First-principles data

## vacuum-separated HfO$_{2}$ (001) slab containing 6 cation planes and constructed from the nonpolar orthorhombic structure (space group Pbcn), 1 adsorbed H$_{2}$O per face per 28 Å² surface unit cell, indices based on a 4.9 × 5.7 × 5.2 Å unit cell
one-shot HSE06 on r2SCAN+rVV10 orbitals and geometries results
remark: this method missed its lab check; sensitive to the arrangement of H; the k-mesh can miss a band edge
IP (bulk VBM, average of both sides): 7.50 eV

## unsupported (001) nanosheet comprising 6 cationic layers of m-ZrO$_{2}$ (P21/c), 1 O replaced by NH on each surface per 27 Å² cell
HSE06 on r2SCAN+rVV10 geometries results
remark: not checked against measurements; sensitive to the arrangement of H; the k-mesh can miss a band edge
average ionization potential of the two surfaces: 6.08 eV
E$_{vac}$ − E$_{CBM}$ averaged over both faces: 2.09 eV
calculated E$_{gap}$ (counting any surface states): 3.98 eV

## a free-standing (011) film of 8 cation layers cut from polar orthorhombic (Pca21) Hf0.5Zr0.5O2, polar axis c, Hf and Zr in alternate planes, with 4 H2O taken up on each face per 37 Å² cell
r2SCAN+rVV10 results
remark: not checked against measurements; some molecules are loosely bound and turn easily; sensitive to the arrangement of H; the k-mesh can miss a band edge
ionisation energy of the positively polarised face: 4.13 eV
ionisation energy at the polarisation's negative face: 6.01 eV
electron affinity (positive polarization face): 0.95 eV
electron affinity χ of the negatively poled surface: 2.84 eV
calculated E$_{gap}$ (counting any surface states): 3.17 eV